compound  symmetry  theory  formation energy [eV/atom]
orthorhombic Bi2 Ca1 Sr3  Ibam  r2SCAN+rVV10  -0.9